First-principles data

* brannerite-type zinc metavanadate [C2/m], N_O center, on the 4i (0.31, 0, 0.43) site: r²SCAN with HSE06 band edges (remark: further charges may be stable) charge-state transition level (2+/3+) referenced to the VBM 1.29 eV, charge-state transition level (2+/3+) under the CBM 2.52 eV, charge-state transition level (+/2+) referenced to the VBM 1.80 eV, charge-state transition level (+/2+) under the CBM 2.01 eV, charge-state transition level (-/+) referenced to the VBM 1.96 eV, charge-state transition level (-/+) under the CBM 1.86 eV
* diamond cubic Si [Fd-3m], Ga on Si's site next to Sn on Si's site: HSE charge-state transition level (-/0) referenced to the VBM 0.20 eV, charge-state transition level (-/0) under the CBM 0.94 eV
* zinc hexafluoroantimonate (011) [P-1], F termination above F and F: r²SCAN+rVV10 ESS − EV (filled surface states) 0.25 eV, average surface stress (fxx + fyy)/2 (positive in tension) 0.1 N/m
* Ba2O6SbSc [Fm-3m], Mg_Sc center: r²SCAN with HSE06 band edges (remark: further charges may be stable) PL band width W(300 K) for electron capture by the 0 state 0.59 eV
* Nb2Pt3 (001) [Immm], Pt termination above Nb: r²SCAN average surface stress (fxx + fyy)/2 (positive in tension) 2.6 N/m
* Sr2(NO3)(OH)3 [P-62m]: r²SCAN with HSE06 band edges (remark: only lower bounds) p-type doping limit above the VBM 2.43 eV
* Mo2Ti6Zn (40-3) [C2/m], Mo2Ti6Zn termination above Mo2Ti6Zn: r²SCAN average surface stress (fxx + fyy)/2 (positive in tension) 1.1 N/m
* titanium orthosilicate (110) [F-43m], O termination above TiSiO2: r²SCAN ESS − EV (filled surface states) 0.96 eV, empty surface state depth below EC 0.13 eV, average surface stress (fxx + fyy)/2 (positive in tension) -0.5 N/m